DFT results

Crystal; Space group; Theory; Remark; Magnetic moment per atom [Bohr magnetons per atom]
NbI2Br2; Cm; r²SCAN+rVV10; -; 0.0
triclinic CdAl2SeS3; P1; DFT-r2SCAN; -; 0.0
rhombohedral TiSnF6; R-3; r²SCAN+U; -; 0.0
tetragonal bismuth(III) nitride; P4/nmm; r²SCAN+rVV10; -; 0.0
monoclinic iron orthovanadate; Cc; r²SCAN+U; -; 0.0
rhombohedral Ba3Fe2IrO9; R3m; DFT-r2SCAN; -; 0.2
ThMgAl; I4/mmm; DFT-r2SCAN; -; 0.1
orthorhombic ScB2C4; Pmc21; DFT-PBE; -; 0.0
tetragonal Ca2ZrGeN4; I-4; DFT-r2SCAN; -; 0.0
orthorhombic PrTiO2N; Pna21; DFT-PBE; 4f moments left out; 0.0
monoclinic RbKCuBr4; P21; r²SCAN+rVV10; -; 0.0
CsTi2Se2; I4/mmm; DFT-r2SCAN; -; 0.0
tetragonal RbSn; P42/nmc; DFT-r2SCAN; -; 0.0
Nb2BS MAX phase; -; DFT-PBE; -; 0.0
MnCr4VS8; P2/m; DFT-r2SCAN; -; 0.0
cubic antimony sesquioxide; I213; DFT-PBE; -; 0.0
NaLi2GaP2; P-4m2; r²SCAN+rVV10; -; 0.0
rhombohedral Ba5Al9; R-3m; DFT-r2SCAN; -; 0.0
GaCr2WO8; Imm2; r²SCAN+U; the magnetic order is undecided; 0.4
monoclinic Li4Mn2Sb3; Cc; DFT-r2SCAN; -; 1.0
tetragonal Hf3Ta2Ge3C; I-42m; DFT-r2SCAN; -; 0.0
cubic Ba2OsO6; Fm-3m; DFT-PBE; -; 0.0
cubic LiNiSn; F-43m; DFT-r2SCAN; -; 0.0
orthorhombic yttrium oxide bromide; Pmmn; r²SCAN+D3; -; 0.0